DFT results

According to GGA-PBEsol, BaHfO2 (R3m) has a lattice parameter a of 3.653 Å, a c-axis length of 20.39 Å, a crystal density of 7.355 g cm⁻³, an average nearest-neighbor distance ⟨dNN⟩ of 2.146 Å and a shortest interatomic distance of 1.954 Å.